{"compound": "Mn interface diffusion at the Cu(111) ∥ α-Al2O3(0001) CSL interface (O-terminated)", "system": "domain-matched at 13:4 surface unit cells, 13.9° twist, Al2O3 carrying strains of -4.2% and -4.2%", "method": "RPBE", "remark": "the same calculation in r2SCAN missed its lab check; an idealized interface", "relative stability of substitutional Mn (energy above the lowest-energy Mn state there) [eV]": 0.26}
{"compound": "Mn diffusion along the Σ19 (331)[1-10] symmetric tilt grain boundary in fcc Cu", "method": "DFT (PBEsol)", "remark": "the same calculation in r2SCAN missed its lab check", "relative stability of substitutional Mn (energy above the lowest-energy Mn state there) [eV]": 0.00, "energy of the Mn_Cu–V_Cu pair relative to the most stable Mn state there [eV]": 0.59, "Mn interstitial(cy) energy relative to the Mn ground-state configuration there [eV]": 0.76}